Calculated properties

Task: estimate the HSE06 result for BeGe2P4Pb in I-4, tetragonal.
Answer: electronic density of states near the Fermi level (within about 0.2 eV) 0.394 states/eV per atom

Q: What does optB88-vdW give for the lanthanum cobalt phosphide LaCoP in I41md, tetragonal?
A: The E_form is -1.0 eV atom⁻¹.

Task: estimate the PBEsol on HSE06 bands with spin–orbit coupling result for the zinc tungsten nitride Zn3WN4 in I-42m, tetragonal.
Answer: one-third of the trace of the electron mobility tensor at 300 K 67.87 cm² V⁻¹ s⁻¹, electron mobility perpendicular to the c axis at 300 K 94.44 cm² V⁻¹ s⁻¹, electron mobility μe in the c direction at 300 K 14.74 cm² V⁻¹ s⁻¹, mean electron mobility in the plane of strain at 300 K 54.59 cm² V⁻¹ s⁻¹, mobility of electrons along the normal to the strained plane at T = 300 K 94.44 cm² V⁻¹ s⁻¹ and directionally averaged hole mobility at 300 K 27.17 cm² V⁻¹ s⁻¹

Q: What does r2SCAN give for HfNbMo3 intermetallic in R3m, rhombohedral (using the TaNbMo3 cell parameters)?
A: The ρ0λ along c is 11.09 10⁻¹⁶ Ω m².

Q: What does LDA give for the nickel silicide NiSi in Pmmn, orthorhombic?
A: The electronic density of states near the Fermi level (within about 0.2 eV) is 0.267 states/eV per atom and the mean Fermi velocity ⟨vF⟩ is 5.965 10⁵ m/s.

Q: What does PBEsol give for Zr2MoRh intermetallic in Fm-3m, cubic?
A: The compression modulus is 176 GPa.

Task: estimate the PBEsol result for Ba2OTe in P4/nmm, tetragonal.
Answer: calculated bandgap 1.7 eV
Experiment gives it an optical gap of 3.0 eV (approximate value).

Q: What does LDA give for Ca6PtAg intermetallic in Amm2, orthorhombic?
A: The electronic density of states near the Fermi level (within about 0.2 eV) is 0.786 states/eV per atom.

Task: estimate the MACE-MPA-0 (machine-learned potential) result for SnGeSTe in R3m (+2.4% biaxial strain in the (0001) plane).
Answer: cell volume per atom 28 Å^3/atom

Task: estimate the HSE06+D3(BJ) result for GdFClI in R3m.
Answer: magnetization M 1.8 μB/atom

Q: What does PBEsol give for MgSe3TeZn3 in Amm2, orthorhombic (+3% (001) biaxial strain, out-of-plane dimension fixed) (remark: doubtful)?
A: The average electronic part of the relative permittivity is 7.259 and the static refractive index n(0) averaged over directions is 2.694.

Q: What does r2SCAN give for NbTaMo4 intermetallic in Cmmm, orthorhombic?
A: The mass per unit volume is 11.14 g/cm3, the ⟨dNN⟩ is 2.746 Å, the lattice parameter a is 4.511 Å, the length of lattice vector b is 9.634 Å, the unit cell dimension c is 4.511 Å and the ⟨d⟩ from the Ta site to its 8 NNs is 2.791 Å.